formula	method	remark	result
non-crystalline Ge$_{45}$Sb$_{25}$Te$_{30}$	r²SCAN+rVV10	a learned potential made the glass	phonon heat capacity C$_v$(100 K) in the harmonic approximation 0.185 J/g·K; phonon heat capacity C$_v$(150 K) in the harmonic approximation 0.213 J/g·K; phonon heat capacity C$_v$(200 K) in the harmonic approximation 0.226 J/g·K; phonon heat capacity C$_v$(250 K) in the harmonic approximation 0.233 J/g·K; phonon heat capacity C$_v$(300 K) in the harmonic approximation 0.237 J/g·K; phonon heat capacity C$_v$(400 K) in the harmonic approximation 0.241 J/g·K
amorphous Fe72B28	DFT (r2SCAN)	a learned potential made the glass	phonon heat capacity C$_v$(100 K) in the harmonic approximation 0.227 J/g·K; phonon heat capacity C$_v$(150 K) in the harmonic approximation 0.335 J/g·K; phonon heat capacity C$_v$(200 K) in the harmonic approximation 0.404 J/g·K; phonon heat capacity C$_v$(250 K) in the harmonic approximation 0.450 J/g·K; phonon heat capacity C$_v$(300 K) in the harmonic approximation 0.480 J/g·K; phonon heat capacity C$_v$(400 K) in the harmonic approximation 0.517 J/g·K
amorphous Hf57La43 oxynitride with 28% N	r²SCAN+rVV10	a learned potential made the glass	phonon heat capacity C$_v$(100 K) in the harmonic approximation 0.132 J/g·K; phonon heat capacity C$_v$(150 K) in the harmonic approximation 0.186 J/g·K; phonon heat capacity C$_v$(200 K) in the harmonic approximation 0.227 J/g·K; phonon heat capacity C$_v$(250 K) in the harmonic approximation 0.255 J/g·K; phonon heat capacity C$_v$(300 K) in the harmonic approximation 0.276 J/g·K; phonon heat capacity C$_v$(400 K) in the harmonic approximation 0.301 J/g·K
a-Si26.2Mg5.4Y4.3O64.2	r²SCAN+rVV10	a learned potential made the glass	phonon heat capacity C$_v$(100 K) in the harmonic approximation 0.253 J/g·K; phonon heat capacity C$_v$(150 K) in the harmonic approximation 0.397 J/g·K; phonon heat capacity C$_v$(200 K) in the harmonic approximation 0.514 J/g·K; phonon heat capacity C$_v$(250 K) in the harmonic approximation 0.610 J/g·K; phonon heat capacity C$_v$(300 K) in the harmonic approximation 0.689 J/g·K; phonon heat capacity C$_v$(400 K) in the harmonic approximation 0.805 J/g·K
a-B$_{17}$Co$_{27}$Fe$_{56}$	DFT (r2SCAN)	a learned potential made the glass	phonon heat capacity C$_v$(100 K) in the harmonic approximation 0.235 J/g·K; phonon heat capacity C$_v$(150 K) in the harmonic approximation 0.330 J/g·K; phonon heat capacity C$_v$(200 K) in the harmonic approximation 0.386 J/g·K; phonon heat capacity C$_v$(250 K) in the harmonic approximation 0.420 J/g·K; phonon heat capacity C$_v$(300 K) in the harmonic approximation 0.443 J/g·K; phonon heat capacity C$_v$(400 K) in the harmonic approximation 0.468 J/g·K
non-crystalline As$_7$Ge$_{19}$Se$_{52}$Si$_{22}$	r²SCAN+rVV10	a learned potential made the glass	phonon heat capacity C$_v$(500 K) in the harmonic approximation 0.363 J/g·K; phonon heat capacity C$_v$(600 K) in the harmonic approximation 0.367 J/g·K
non-crystalline In$_{10}$S$_{71}$Se$_{19}$	r²SCAN+rVV10	a learned potential made the glass	phonon heat capacity C$_v$(100 K) in the harmonic approximation 0.292 J/g·K; phonon heat capacity C$_v$(150 K) in the harmonic approximation 0.365 J/g·K; phonon heat capacity C$_v$(200 K) in the harmonic approximation 0.410 J/g·K; phonon heat capacity C$_v$(250 K) in the harmonic approximation 0.438 J/g·K; phonon heat capacity C$_v$(300 K) in the harmonic approximation 0.456 J/g·K; phonon heat capacity C$_v$(400 K) in the harmonic approximation 0.476 J/g·K
non-crystalline Sn$_{0.47}$Zn$_{0.4}$In$_{0.13}$O$_{1.535}$	r²SCAN+rVV10	a learned potential made the glass	phonon heat capacity C$_v$(100 K) in the harmonic approximation 0.180 J/g·K; phonon heat capacity C$_v$(150 K) in the harmonic approximation 0.262 J/g·K; phonon heat capacity C$_v$(200 K) in the harmonic approximation 0.325 J/g·K; phonon heat capacity C$_v$(250 K) in the harmonic approximation 0.371 J/g·K; phonon heat capacity C$_v$(300 K) in the harmonic approximation 0.405 J/g·K; phonon heat capacity C$_v$(400 K) in the harmonic approximation 0.447 J/g·K
non-crystalline HfAlO$_x$N$_y$ (Hf:Al = 80:20, O:N = 50:50)	r²SCAN+rVV10	a learned potential made the glass	phonon heat capacity C$_v$(100 K) in the harmonic approximation 0.113 J/g·K; phonon heat capacity C$_v$(150 K) in the harmonic approximation 0.166 J/g·K; phonon heat capacity C$_v$(200 K) in the harmonic approximation 0.210 J/g·K; phonon heat capacity C$_v$(250 K) in the harmonic approximation 0.244 J/g·K; phonon heat capacity C$_v$(300 K) in the harmonic approximation 0.270 J/g·K; phonon heat capacity C$_v$(400 K) in the harmonic approximation 0.304 J/g·K
amorphous B68H27N5 at 1.439 g/cm³	r²SCAN+rVV10	a learned potential made the glass	phonon heat capacity C$_v$(500 K) in the harmonic approximation 1.96 J/g·K; phonon heat capacity C$_v$(600 K) in the harmonic approximation 2.16 J/g·K
amorphous Hf73La21Ti6 oxide	r²SCAN+rVV10	a learned potential made the glass	phonon heat capacity C$_v$(100 K) in the harmonic approximation 0.127 J/g·K; phonon heat capacity C$_v$(150 K) in the harmonic approximation 0.186 J/g·K; phonon heat capacity C$_v$(200 K) in the harmonic approximation 0.231 J/g·K; phonon heat capacity C$_v$(250 K) in the harmonic approximation 0.265 J/g·K; phonon heat capacity C$_v$(300 K) in the harmonic approximation 0.289 J/g·K; phonon heat capacity C$_v$(400 K) in the harmonic approximation 0.320 J/g·K
non-crystalline Si$_{0.57}$Al$_{0.16}$Mg$_{0.16}$Sr$_{0.11}$O$_{1.65}$	r²SCAN+rVV10	a learned potential made the glass	phonon heat capacity C$_v$(100 K) in the harmonic approximation 0.262 J/g·K; phonon heat capacity C$_v$(150 K) in the harmonic approximation 0.406 J/g·K; phonon heat capacity C$_v$(200 K) in the harmonic approximation 0.525 J/g·K; phonon heat capacity C$_v$(250 K) in the harmonic approximation 0.622 J/g·K; phonon heat capacity C$_v$(300 K) in the harmonic approximation 0.701 J/g·K; phonon heat capacity C$_v$(400 K) in the harmonic approximation 0.818 J/g·K